Nb substituting for Hf in 1T-HfSe2 in P-3m1 (1 in 9) was studied in B3LYP, where its total magnetization of the cell equals 1.001 μB and its maximum site-projected spin moment equals 0.568 μB.

A neutral missing C atom (VC) (next to 1 Ga and 3 Nb) in GaNbC₂ (gallium niobium carbide) in P6₃mc, #186 (32-atom supercell) was studied in HSE03, where its total magnetization of the cell equals 0.000 μB and its maximum site-projected spin moment equals 0.000 μB.

Neutral antisite Ni on the Zr sublattice (NiZr) in C15b ZrNi₅ (24-atom supercell) was studied in AM05, where its total magnetization of the cell equals 1.897 μB and its maximum site-projected spin moment equals 0.318 μB.

Within PBE, B substituting for Ge in α-cristobalite GeO2 in P41212 (1 in 8) is found to have a total magnetization of the cell of 1 μB and a maximum site-projected spin moment of 0.181 μB.